Calculated properties

tetragonal CsAgO(100) on top of cubic InP(110); r²SCAN+rVV10 with HSE06 band edges; VBM of CsAgO relative to InP -0.648 eV; CBM of CsAgO relative to InP 0.703 eV
rhombohedral Ga2O3(01-12) on top of α-GaF3(01-12); r²SCAN+rVV10 with HSE06 band edges; VBM of Ga2O3 relative to GaF3 2.25 eV; CBM of Ga2O3 relative to GaF3 -0.881 eV
orthorhombic BaCl2(100) on top of cubic GaAs(110), coincidence cell 3; r²SCAN+rVV10 with HSE06 band edges; VBM of BaCl2 relative to GaAs -3.95 eV; CBM of BaCl2 relative to GaAs 0.996 eV
monoclinic Nb2O5(111) on top of tetragonal TeO2(110); r²SCAN+rVV10 with HSE06 band edges; VBM of Nb2O5 relative to TeO2 -1.22 eV; CBM of Nb2O5 relative to TeO2 -1.24 eV